| formula | symmetry | case | functional | average DOS within approximately ±0.2 eV of the Fermi level [states/eV per atom] |
|---|---|---|---|---|
| Nb3Ir | Pm-3n | +1% uniaxial strain along [111] | WC | 0.663 |